Calculated properties

## a-InGaZnO4 (low density, 5.24 g/cc), Ga atom (neighbours O at 1.82, 1.85, 1.86 and 1.91 Å; nearest metal Ga at 2.76 Å; 1.93 Å from the defect) at an O vacancy (charge +2; the missing O was bonded to 1 In and 2 Ga; nearest metals Ga at 1.9 Å, Ga at 2.2 Å, In at 2.7 Å, Ga at 3.2 Å and Zn at 3.5 Å)
HSE06 ΔSCF on r²SCAN geometries results
remark: not checked against measurements; a learned potential made the glass; without the cell's charged background, about 0.2 eV higher per unit of positive charge
Ga 2p XPS binding energy shift vs. the mean over Ga atoms in the defect-free film: 0.91 eV

## amorphous phase of In-Ga-Zn-O with 2:3:1 cation stoichiometry, metal with a share of the trapped electrons at interstitial H (charge -1; with two electrons trapped on metals)
HSE06 ΔSCF on r²SCAN geometries results
remark: not checked against measurements; a learned potential made the glass; without the cell's charged background, about 0.2 eV higher per unit of positive charge; some sites may ionize in a larger cell; some sites include a lasting rearrangement of the glass; most sites are probably less stable than at charge +1
Ga 2p ⟨ΔEb⟩ over 7 Ga sites (zero at the mean Ga binding energy of the film without defects): -0.70 eV
ΔEB(Ga 2p) relative to the Ga average in the defect-free film (minimum of 7 Ga sites): -0.88 eV
Ga 2p core-level binding energy shift relative to the Ga average in the defect-free film (maximum over 7 sites where the atom is Ga): -0.34 eV

## a-In-Ga-O (cation ratio In:Ga = 1:1), Ga atom (with a share of the trapped electrons; neighbours O at 1.86, 1.88 and 1.97 Å; nearest metal Ga at 2.58 Å; 1.53 Å from the defect) at an O vacancy (charge 0; the missing O was bonded to 1 In and 2 Ga; nearest metals Ga at 1.5 Å, Ga at 1.6 Å, In at 2.3 Å, In at 3.5 Å and Ga at 3.6 Å)
LAK ΔSCF on r²SCAN geometries results
remark: not checked against measurements; a learned potential made the glass; includes a lasting rearrangement of the glass
Ga 2p XPS binding energy shift vs. the mean over Ga atoms in the defect-free film: -0.25 eV

## β-Ga2O3 (space group C2/m), Mo on Ga's site, charge +3, on the Ga site with 4 O at 1.84 to 1.87 Å, atom: Ga with 6 O at 1.88 to 2.34 Å, 3.6 Å from the defect
r²SCAN ΔSCF results
remark: such values missed their lab check, which had only other elements
Ga 2p BE shift referenced to the same crystallographic site in the pristine host: 1.11 eV
Ga 2p XPS chemical shift vs. the mean of all gallium sites in the defect-free crystal: 1.07 eV
initial-state component of the gallium 2p XPS chemical shift, referenced to the same crystallographic site in the defect-free host: 1.15 eV
final-state contribution to the Ga 2p core-level shift relative to the same site in the perfect crystal: -0.04 eV

## GaN with SiO2 films on its polar faces, Ga atom (bonded to 1 H at 1.74 Å and 4 N at 1.97 to 2.08 Å; bonded to the added H; 1.2 Å into the GaN from the interface at the N face (000-1) of GaN) at interstitial H (charge -1; 2.0 Å into the GaN from the interface at the N face (000-1) of GaN) in a stack
r²SCAN ΔSCF on HSE06 geometries results
remark: atoms' shifts narrowly missed their lab check; one small model of the interface
Ga 2p binding energy shift with respect to the same atom without the defect: -0.83 eV

## amorphous In-Ga-Zn oxide (In:Ga:Zn = 1:1:4), metal with a share of the trapped electrons at an O vacancy (charge 0)
r²SCAN ΔSCF results
remark: not checked against measurements; a learned potential made the glass; some sites include a lasting rearrangement of the glass
Ga 2p ⟨ΔEb⟩ over 8 Ga sites (zero at the mean Ga binding energy of the film without defects): -0.30 eV
ΔEB(Ga 2p) relative to the Ga average in the defect-free film (minimum of 8 Ga sites): -0.62 eV
Ga 2p core-level binding energy shift relative to the Ga average in the defect-free film (maximum over 8 sites where the atom is Ga): 0.00 eV
1σ scatter in ΔEB(Ga 2p) over 8 sites where the atom is Ga: 0.17 eV

## amorphous In-Ga-Zn oxide (In:Ga:Zn = 4:2:3), Ga atom (neighbours O at 1.82, 1.83, 1.91 and 1.99 Å; nearest metal Zn at 2.89 Å; 2.32 Å from the defect) at an O vacancy (charge +2; the missing O was bonded to 2 In, 1 Ga and 1 Zn; nearest metals In at 2.0 Å, Zn at 2.3 Å, Ga at 2.3 Å, In at 2.7 Å and In at 3.4 Å)
LAK ΔSCF on r²SCAN geometries results
remark: not checked against measurements; a learned potential made the glass; the structure isn't a minimum in HSE06; without the cell's charged background, about 0.2 eV higher per unit of positive charge
Ga 2p XPS binding energy shift vs. the mean over Ga atoms in the defect-free film: 0.50 eV

## amorphous phase of In-Ga-Zn-O with 1:2:1 cation stoichiometry, Ga atom (neighbours O at 1.81, 1.81 and 1.91 Å; H at 1.60 Å; nearest metal Zn at 2.72 Å; 1.6 Å from the defect) at an O vacancy holding two H (charge 0; as two H on metals; the missing O was bonded to 1 In, 2 Ga and 1 Zn; nearest metals Ga at 1.8 Å, Ga at 2.1 Å, In at 2.1 Å, Zn at 2.6 Å and Zn at 3.6 Å)
LAK ΔSCF on r²SCAN geometries results
remark: not checked against measurements; a learned potential made the glass
Ga 2p XPS binding energy shift vs. the mean over Ga atoms in the defect-free film: -0.05 eV

## CuAu-I ordered InGaAs2 (space group P-4m2), C on As's site, In and Ga in alternate (001) planes (the real alloy is mostly random), charge -1, atom: Ga with 1 C at 2.03 Å and 3 As at 2.54 to 2.57 Å, 2.0 Å from the defect
HSE06 ΔSCF on r²SCAN geometries results
remark: such values missed their lab check, which had only other elements; one k-point can split like atoms by about 0.3 eV
change in gallium 2p binding energy from its perfect-crystal value: -0.36 eV

## a-In-Ga-O (cation ratio In:Ga = 2:1), Ga atom (neighbours O at 1.83, 1.83, 1.85 and 1.89 Å; nearest metal Ga at 3.06 Å; 2.13 Å from the defect) at an O vacancy (charge +2; the missing O was bonded to 3 In and 1 Ga; nearest metals In at 2.1 Å, Ga at 2.1 Å, In at 2.4 Å, In at 2.7 Å and Ga at 3.1 Å)
LAK ΔSCF on r²SCAN geometries results
remark: not checked against measurements; a learned potential made the glass; without the cell's charged background, about 0.2 eV higher per unit of positive charge
Ga 2p XPS binding energy shift vs. the mean over Ga atoms in the defect-free film: 0.52 eV

## amorphous phase of In-Ga-Zn-O with 1:3:2 cation stoichiometry, Ga atom (with a share of the trapped electrons; neighbours O at 1.84, 1.85 and 1.92 Å; nearest metal Ga at 2.51 Å; 1.55 Å from the defect) at an O vacancy (charge 0; the missing O was bonded to 1 In and 3 Ga; nearest metals Ga at 1.4 Å, Ga at 1.5 Å, Ga at 2.4 Å, In at 2.4 Å and Ga at 3.2 Å)
r²SCAN ΔSCF results
remark: not checked against measurements; a learned potential made the glass
Ga 2p XPS binding energy shift vs. the mean over Ga atoms in the defect-free film: -0.41 eV

## zinc-blende GaAs (space group F-43m), Ti on Ga's site, charge +1, atom: Ga with 4 As at 2.45 to 2.49 Å, 4.0 Å from the defect
HSE06 ΔSCF on r²SCAN geometries results
remark: such values missed their lab check, which had only other elements; one k-point can split like atoms by about 0.3 eV
change in gallium 2p binding energy from its perfect-crystal value: 0.26 eV

## amorphous phase of In-Ga-Zn-O with 1:1:2 cation stoichiometry, Ga atom (neighbours O at 1.81, 1.82, 1.85 and 1.89 Å; nearest metal Zn at 2.84 Å), pristine, quenched model 2
r²SCAN ΔSCF results
remark: not checked against measurements; a learned potential made the glass
Ga 2p XPS binding energy shift vs. the mean over Ga atoms in the defect-free film: 0.10 eV

## a-In-Ga-O (cation ratio In:Ga = 1:5), metal with a share of the trapped electrons at an O vacancy (charge 0)
r²SCAN ΔSCF results
remark: not checked against measurements; a learned potential made the glass; some sites include a lasting rearrangement of the glass
Ga 2p ⟨ΔEb⟩ over 12 Ga sites (zero at the mean Ga binding energy of the film without defects): -0.37 eV
ΔEB(Ga 2p) relative to the Ga average in the defect-free film (minimum of 12 Ga sites): -0.60 eV
Ga 2p core-level binding energy shift relative to the Ga average in the defect-free film (maximum over 12 sites where the atom is Ga): 0.02 eV
1σ scatter in ΔEB(Ga 2p) over 12 sites where the atom is Ga: 0.22 eV
average Ga 2p binding energy shift of the 8 Ga atoms coordinated by 3 O, with respect to the Ga average in the defect-free film: -0.36 eV
average Ga 2p binding energy shift of the 4 Ga atoms coordinated by 4 O, with respect to the Ga average in the defect-free film: -0.38 eV

## a-In-Ga-O (cation ratio In:Ga = 3:1), metal with a share of the trapped electrons at an O vacancy holding one H (charge -1; with two electrons trapped on metals)
r²SCAN ΔSCF results
remark: not checked against measurements; a learned potential made the glass; without the cell's charged background, about 0.2 eV higher per unit of positive charge; most sites may ionize in a larger cell; most sites are probably less stable than at charge +1
Ga 2p ⟨ΔEb⟩ over 6 Ga sites (zero at the mean Ga binding energy of the film without defects): -0.44 eV
ΔEB(Ga 2p) relative to the Ga average in the defect-free film (minimum of 6 Ga sites): -0.73 eV
Ga 2p core-level binding energy shift relative to the Ga average in the defect-free film (maximum over 6 sites where the atom is Ga): -0.09 eV

## a-Ga-Zn-O (cation ratio Ga:Zn = 5:1), metal with a share of the trapped electrons at an O vacancy (charge 0)
LAK ΔSCF on r²SCAN geometries results
remark: not checked against measurements; a learned potential made the glass
Ga 2p ⟨ΔEb⟩ over 14 Ga sites (zero at the mean Ga binding energy of the film without defects): -0.28 eV
ΔEB(Ga 2p) relative to the Ga average in the defect-free film (minimum of 14 Ga sites): -0.69 eV
Ga 2p core-level binding energy shift relative to the Ga average in the defect-free film (maximum over 14 sites where the atom is Ga): 0.30 eV
1σ scatter in ΔEB(Ga 2p) over 14 sites where the atom is Ga: 0.29 eV
average Ga 2p binding energy shift of the 11 Ga atoms coordinated by 3 O, with respect to the Ga average in the defect-free film: -0.35 eV
average Ga 2p binding energy shift of the 3 Ga atoms coordinated by 4 O, with respect to the Ga average in the defect-free film: -0.02 eV